Task: estimate the r2SCAN result for a monoclinic HgRb₄S₃(101̄) slab (space group Cc).
Answer: surface energy 0.22 J/m²

Task: estimate the r2SCAN result for the (11-20) surface of Co10Ge3O16 (space group R-3m) (remark: may be polar).
Answer: surface energy 1.31 J/m²

Task: estimate the r2SCAN result for a CsCl-type AlY(210) slab.
Answer: surface energy 1.34 J/m²

Task: estimate the r2SCAN result for a cubic Cu₃Mn(211) slab (space group Pm3̄m).
Answer: surface energy 1.65 J/m²

Task: estimate the r2SCAN result for a fluorite-type strontium chloride(331) slab (space group Fm3̄m).
Answer: surface energy 0.29 J/m²

Task: estimate the PBEsol result for a trigonal Rh₃Zr₂Hf(101̄3) slab (space group P3̄m1).
Answer: surface energy 1.77 J/m²

Task: estimate the r2SCAN result for a cubic lithium sulphide(111) slab.
Answer: surface energy 0.39 J/m²

Q: What does r2SCAN give for the (310) surface of Ba4GdCu3O9 (space group Pm-3n)?
A: The surface energy is 1.11 J/m².

Task: estimate the r2SCAN result for the (110) face of blue gold (In₂Au).
Answer: surface energy 0.69 J/m²

Q: What does r2SCAN give for the (011̄2) face of trigonal Fe₂Si (diiron silicide) (space group P3̄m1)?
A: The surface energy is 2.07 J/m².

Q: What does r2SCAN+rVV10 give for a monoclinic As₂Cl(201) slab (space group C2/m)?
A: The surface energy is 0.23 J/m².

Q: What does r2SCAN give for an orthorhombic Zn₃Ni₂Sc₃(114) slab (space group Cmcm) (no spin)?
A: The surface energy is 1.41 J/m².